Calculated properties

According to r2SCAN on r2SCAN+rVV10 geometries, an O atom (in C5HF6O2; bonded to C; accepting 2 H bonds from O) of reacted hexafluoroacetylacetone (enol) (split into C5HF6O2 (on Hf) and H (on O)) on hydroxylated monoclinic HfO2(-111), with 2.3 terminal OH, 2.3 bridging OH and 2.3 H2O per nm² (coverage 0.76 per nm²) (remark: other products may be lower) has an O Bader charge (ground state) of -1.18 e, a net Bader charge of the core-ionized oxygen atom, core-hole charge included of -0.72 e and a Bader electron gain ΔN of the adsorbate in response to core ionization (overestimates the transferred charge) of 0.15.